1. amorphous oxide with a metal composition of In:Ga:Zn = 3:1:1, In atom (bonded to 5 O at 2.06 to 2.26 Å), non-defective cell, melt-quench realization 7: r²SCAN with semicore states (remark: such values missed their lab check, which had only other elements; a learned potential made the glass; the sign means little, as η is near 1) ¹¹⁵In NQCC (C_Q) 118 MHz
2. amorphous In-Ga oxide (In:Ga = 2:1), In atom (neighbours O at 2.04, 2.15, 2.25, 2.25 and 2.44 Å; H at 1.77 Å; nearest metal Ga at 3.29 Å; 1.77 Å from the defect) at interstitial H (charge -1; as H on metal; nearest metals In at 1.8 Å, Ga at 2.5 Å, Ga at 2.8 Å, Ga at 2.9 Å and Ga at 3.0 Å): LAK on r²SCAN geometries (remark: such values missed their lab check, which had only other elements; a learned potential made the glass; usually not the lowest form at this charge; includes a lasting rearrangement of the glass) ¹¹⁵In NQCC (C_Q) -444 MHz, asymmetry parameter η of the electric field gradient tensor 0.60
3. indium zinc oxide (amorphous, 5 In per 1 Zn), In atom (bonded to 6 O at 2.13 to 2.29 Å), non-defective cell, melt-quench realization 5: r²SCAN with semicore states (remark: such values missed their lab check, which had only other elements; a learned potential made the glass) ¹¹⁵In NQCC (C_Q) 133 MHz
4. amorphous oxide with a metal composition of In:Ga:Zn = 3:2:1, In atom (bonded to 6 O; 2.86 Å from the defect) at interstitial H (charge -1; as a hydroxyl; nearest metals Ga at 2.3 Å, In at 2.3 Å, In at 2.6 Å, In at 2.9 Å and Ga at 2.9 Å): HSE06 on r²SCAN geometries (remark: such values missed their lab check, which had only other elements; a learned potential made the glass; it may ionize in a larger cell; metals trap two of the electrons, and in HSE06 such forms are almost never as stable as charge +1) ¹¹⁵In NQCC (C_Q) 226 MHz
5. amorphous InGaZnO4 (a-InGaZnO4), In atom (bonded to 5 O; 3.66 Å from the defect) at interstitial H (charge -1; as H on metal; nearest metals Zn at 1.6 Å, In at 1.9 Å, Zn at 2.5 Å, Ga at 3.5 Å and Ga at 3.5 Å): HSE06 on r²SCAN geometries (remark: such values missed their lab check, which had only other elements; a learned potential made the glass; usually not the lowest form at this charge; the sign means little, as η is near 1) ¹¹⁵In NQCC (C_Q) 196 MHz
6. amorphous oxide with a metal composition of In:Ga:Zn = 10:1:1, In atom (bonded to 5 O; 3.58 Å from the defect) at an O vacancy (charge +2; the missing O was bonded to 2 In and 1 Zn; nearest metals Zn at 2.2 Å, In at 2.3 Å, In at 2.9 Å, Ga at 3.0 Å and In at 3.6 Å): LAK on r²SCAN geometries (remark: such values missed their lab check, which had only other elements; a learned potential made the glass) ¹¹⁵In NQCC (C_Q) -165 MHz
7. indium zinc oxide (amorphous, 2 In per 1 Zn), In atom (bonded to 6 O; to 5 O without the defect; 3.24 Å from the defect) at interstitial H (charge -1; as a hydroxyl; nearest metals Zn at 2.4 Å, In at 2.6 Å, In at 2.7 Å, Zn at 2.8 Å and In at 2.9 Å): HSE06 on r²SCAN geometries (remark: such values missed their lab check, which had only other elements; a learned potential made the glass; it may ionize in a larger cell; metals trap two of the electrons, and in HSE06 such forms are almost never as stable as charge +1; includes a lasting rearrangement of the glass) ¹¹⁵In NQCC (C_Q) 298 MHz
8. indium gallium oxide (amorphous, 1 In per 1 Ga), In atom (neighbours O at 2.02, 2.08, 2.23 and 2.24 Å; H at 1.79 Å; nearest metal Ga at 2.89 Å; 1.79 Å from the defect) at an O vacancy holding two H (charge +2; as one H on metal and a hydroxyl; the missing O was bonded to 3 In and 1 Ga; nearest metals In at 2.0 Å, In at 2.2 Å, Ga at 2.4 Å, In at 2.8 Å and In at 3.8 Å): LAK on r²SCAN geometries (remark: such values missed their lab check, which had only other elements; a learned potential made the glass) ¹¹⁵In NQCC (C_Q) 225 MHz, asymmetry parameter η of the electric field gradient tensor 0.56
9. indium gallium oxide (amorphous, 1 In per 2 Ga), In atom (bonded to 6 O; 3.86 Å from the defect) at an O vacancy holding two H (charge 0; as two H on metals; the missing O was bonded to 3 Ga; nearest metals Ga at 1.9 Å, Ga at 2.3 Å, Ga at 2.7 Å, Ga at 3.0 Å and Ga at 3.3 Å): HSE06 on r²SCAN geometries (remark: such values missed their lab check, which had only other elements; a learned potential made the glass; includes a lasting rearrangement of the glass) ¹¹⁵In NQCC (C_Q) 215 MHz
10. amorphous In-Ga oxide (In:Ga = 3:1), In atom (bonded to 5 O at 2.12 to 2.22 Å) (the lower in coupling of 2 such), defect-free, quenched sample 8: LAK on r²SCAN geometries (remark: such values missed their lab check, which had only other elements; a learned potential made the glass) ¹¹⁵In NQCC (C_Q) -135 MHz